crystal, space group, case, functional, remark, result
Ga3PAs2, I-4m2, on the lattice of Al3PAs2, PBE, doubtful, total (electronic + ionic) dielectric constant 16.5
Be2NbSi2Y, "P-3m1, trigonal", "(0001) biaxial strain, ε = -2%", PBEsol, -, lattice constant a 3.648 Å; c 7.419 Å; density 4.970 g/cm^3; mean nearest-neighbour (NN) spacing 2.330 Å; shortest center-to-vertex distance in the Y coordination polyhedron 2.893 Å; longest Y bond length in the first coordination shell 2.984 Å
AlGa3O6, R3, +3% biaxial strain in the (0001) plane, PET-OMat-S (machine-learned potential), -, strain energy 23.17 meV atom⁻¹; average in-plane stress (σ_xx + σ_yy)/2 (tensile > 0) 12.27 GPa
CsF2Na, "R-3m, rhombohedral", "(0001)-plane biaxial strain: +1.5%, cell clamped out of plane", PBEsol, -, electron band mass 0.44 m0